DFT results

HSE06 on r²SCAN geometries predicts that a Zn atom (neighbours O at 1.82, 1.91 and 1.98 Å; nearest metal Ga at 2.78 Å; 2.32 Å from the defect) at an O vacancy (charge +2; the missing O was bonded to 1 In, 1 Ga and 1 Zn; nearest metals Ga at 2.2 Å, In at 2.3 Å, Zn at 2.3 Å, Zn at 2.7 Å and Zn at 3.2 Å) in a-InGaZnO₄ obtained at a quenching rate of 3 K ps⁻¹ (remark: such values missed their lab check; a learned potential made the glass) has a ⁶⁷Zn quadrupolar coupling constant C_Q of 51.1 MHz and an electric field gradient asymmetry parameter of 0.67. HSE06 on r²SCAN geometries predicts that a Zn atom (bonded to 4 O; 2.82 Å from the defect) at interstitial H (charge -1; as H on metal; nearest metals In at 1.8 Å, Ga at 2.7 Å, Ga at 2.7 Å, Zn at 2.8 Å and Zn at 2.9 Å) in amorphous InGaZnO_x (In/Ga/Zn molar ratio 1/3/2) (remark: such values missed their lab check; a learned potential made the glass; usually not the lowest form at this charge) has a ⁶⁷Zn quadrupolar coupling constant C_Q of 21.6 MHz. HSE06 on r²SCAN geometries predicts that a Zn atom (bonded to 4 O; 3.27 Å from the defect) at interstitial H (charge +1; as a hydroxyl; nearest metals Zn at 2.3 Å, In at 2.5 Å, Zn at 2.7 Å, Zn at 2.7 Å and Zn at 2.8 Å) in amorphous oxide of In and Zn in the atomic ratio 1:3 (remark: such values missed their lab check; a learned potential made the glass; includes a lasting rearrangement of the glass) has a ⁶⁷Zn quadrupolar coupling constant C_Q of 27.5 MHz. DFT (r2SCAN) gives a Zn atom (bonded to 5 O at 1.94 to 2.08 Å) in amorphous InGaZnO_x (In/Ga/Zn molar ratio 2/2/1) (melt-quench model no. 7, without defects) (remark: such values missed their lab check; a learned potential made the glass) a ⁶⁷Zn quadrupolar coupling constant C_Q of 19.8 MHz and an electric field gradient asymmetry parameter of 0.58. DFT (r2SCAN) predicts that a Zn atom (bonded to 4 O; to 5 O without the defect; 2.54 Å from the defect) at an O vacancy (charge +2; the missing O was bonded to 2 Ga and 2 Zn; nearest metals Ga at 2.2 Å, Ga at 2.4 Å, Zn at 2.5 Å, Zn at 2.7 Å and Ga at 3.0 Å) in amorphous oxide of Ga and Zn in the atomic ratio 5:1 (remark: such values missed their lab check; a learned potential made the glass; includes a lasting rearrangement of the glass; the sign means little, as η is near 1) has a ⁶⁷Zn quadrupolar coupling constant C_Q of 16.7 MHz and an electric field gradient asymmetry parameter of 0.93. LAK on r²SCAN geometries predicts that a Zn atom (bonded to 4 O at 1.94 to 2.03 Å) in amorphous In-Ga-Zn oxide (In:Ga:Zn = 1:1:4) (defect-free, quenched sample 3) (remark: such values missed their lab check; a learned potential made the glass) has a ⁶⁷Zn quadrupolar coupling constant C_Q of -15.5 MHz. HSE06 on r²SCAN geometries gives a Zn atom (with a share of the trapped electrons; neighbours O at 1.96, 2.02 and 2.04 Å; nearest metal In at 2.63 Å; 2.3 Å from the defect) at interstitial H (charge -1; as a hydroxyl; nearest metals Zn at 2.3 Å, Zn at 2.3 Å, Zn at 2.5 Å, In at 2.7 Å and In at 3.1 Å) in amorphous InGaZnO_x (In/Ga/Zn molar ratio 4/2/3) (remark: such values missed their lab check; a learned potential made the glass; it may ionize in a larger cell; metals trap two of the electrons, and in HSE06 such forms are almost never as stable as charge +1) a ⁶⁷Zn quadrupolar coupling constant C_Q of 9.9 MHz and an electric field gradient asymmetry parameter of 0.44. HSE06 on r²SCAN geometries predicts that a Zn atom (bonded to 4 O at 1.95 to 2.10 Å) in amorphous InGaZnO_x (In/Ga/Zn molar ratio 3/1/2) (melt-quench model no. 3, without defects) (remark: such values missed their lab check; a learned potential made the glass) has a ⁶⁷Zn quadrupolar coupling constant C_Q of 28.1 MHz. HSE06 on r²SCAN geometries predicts that a Zn atom (bonded to 4 O; 3.14 Å from the defect) at an O vacancy (charge +2; the missing O was bonded to 2 Ga and 2 Zn; nearest metals Zn at 2.4 Å, Ga at 2.4 Å, Zn at 2.5 Å, Ga at 3.0 Å and Zn at 3.1 Å) in amorphous InGaZnO_x (In/Ga/Zn molar ratio 1/3/6) (remark: such values missed their lab check; a learned potential made the glass) has a ⁶⁷Zn quadrupolar coupling constant C_Q of -25.3 MHz. HSE06 on r²SCAN geometries predicts that a Zn atom (bonded to 4 O; 2.36 Å from the defect) at interstitial H (charge -1; as a hydroxyl; nearest metals Zn at 2.4 Å, Zn at 2.4 Å, Zn at 2.5 Å, In at 2.7 Å and In at 3.0 Å) in amorphous oxide of In and Zn in the atomic ratio 1:1 (remark: such values missed their lab check; a learned potential made the glass; it may ionize in a larger cell; metals trap two of the electrons, and in HSE06 such forms are almost never as stable as charge +1) has a ⁶⁷Zn quadrupolar coupling constant C_Q of 40.7 MHz. HSE06 on r²SCAN geometries gives a Zn atom (bonded to 4 O; 3.35 Å from the defect) at an O vacancy (charge 0; the missing O was bonded to 1 In, 1 Ga and 1 Zn; nearest metals Zn at 1.5 Å, Ga at 1.7 Å, In at 2.7 Å, Zn at 3.2 Å and Zn at 3.4 Å) in amorphous InGaZnO_x (In/Ga/Zn molar ratio 5/1/6) (remark: such values missed their lab check; a learned potential made the glass; it may ionize in a larger cell) a ⁶⁷Zn quadrupolar coupling constant C_Q of 22.1 MHz. DFT (r2SCAN) gives a Zn atom (bonded to 4 O; 3.86 Å from the defect) at an O vacancy holding one H (charge +1; as H on metal; the missing O was bonded to 1 In and 2 Zn; nearest metals Zn at 1.8 Å, Zn at 1.9 Å, In at 2.8 Å, Zn at 2.8 Å and Zn at 3.3 Å) in amorphous In-Ga-Zn oxide (In:Ga:Zn = 1:1:2) (remark: such values missed their lab check; a learned potential made the glass) a ⁶⁷Zn quadrupolar coupling constant C_Q of -20.9 MHz and an electric field gradient asymmetry parameter of 0.57. LAK on r²SCAN geometries predicts that a Zn atom (bonded to 4 O at 1.89 to 2.17 Å) in amorphous oxide of In and Zn in the atomic ratio 1:2 (melt-quench model no. 2, without defects) (remark: such values missed their lab check; a learned potential made the glass) has a ⁶⁷Zn quadrupolar coupling constant C_Q of 26.8 MHz. LAK on r²SCAN geometries predicts that a Zn atom (bonded to 4 O; to 5 O without the defect; 2.02 Å from the defect) at an O vacancy (charge 0; the missing O was bonded to 1 In, 1 Ga and 1 Zn; nearest metals Ga at 1.4 Å, In at 1.8 Å, Zn at 2.0 Å, In at 3.6 Å and In at 3.8 Å) in amorphous In-Ga-Zn oxide (In:Ga:Zn = 2:1:1) (remark: such values missed their lab check; a learned potential made the glass; the sign means little, as η is near 1) has a ⁶⁷Zn quadrupolar coupling constant C_Q of -17.2 MHz. DFT (r2SCAN) predicts that a Zn atom (bonded to 4 O; 3.39 Å from the defect) at an O vacancy (charge 0; the missing O was bonded to 4 In; nearest metals In at 2.0 Å, In at 2.0 Å, In at 2.5 Å, In at 3.0 Å and Zn at 3.4 Å) in amorphous In-Ga-Zn oxide (In:Ga:Zn = 10:1:1) (remark: such values missed their lab check; a learned potential made the glass; it may ionize in a larger cell; the sign means little, as η is near 1) has a ⁶⁷Zn quadrupolar coupling constant C_Q of 14.2 MHz and an electric field gradient asymmetry parameter of 0.96.